At the DFT (r2SCAN) level, AuBe12 (I4/mmm, #139) shows a lightness in the CIE L*a*b* color space of 72, a CIELAB red-green coordinate a* of 3, a CIELAB b* of -5 and a C* of 6.
At the DFT (r2SCAN) level, Zr2Ti3Ir (R-3m) shows a lightness in the CIE L*a*b* color space of 81, a CIELAB red-green coordinate a* of 0.00, a CIELAB b* of 4 and a C* of 4.
At the r2SCAN+rVV10 level, La3Pd3Te4 (I-43d, #220) shows a lightness in the CIE L*a*b* color space of 71, a CIELAB red-green coordinate a* of 4, a CIELAB b* of 6 and a C* of 7.
At the DFT (r2SCAN) level, Fe2CrGe (F-43m, #216) shows a lightness in the CIE L*a*b* color space of 76, a CIELAB red-green coordinate a* of 5, a CIELAB b* of 3 and a C* of 5.
According to DFT (r2SCAN), Ni4SiB (Pnma, #62) has a lightness in the CIE L*a*b* color space of 76, a CIELAB red-green coordinate a* of -1, a CIELAB b* of 4 and a C* of 4.
At the DFT (r2SCAN) level, V4WFe5 (P4/mmm, #123) shows a lightness in the CIE L*a*b* color space of 75, a CIELAB red-green coordinate a* of 3, a CIELAB b* of -3 and a C* of 4.
At the DFT (r2SCAN) level, Ca3Mg2In3 (Immm, #71) shows a lightness in the CIE L*a*b* color space of 84, a CIELAB red-green coordinate a* of -2, a CIELAB b* of 3 and a C* of 3.
At the DFT (r2SCAN) level, SrPd6Al4 (P-6m2, #187) shows a lightness in the CIE L*a*b* color space of 78, a CIELAB red-green coordinate a* of 1, a CIELAB b* of 4 and a C* of 4.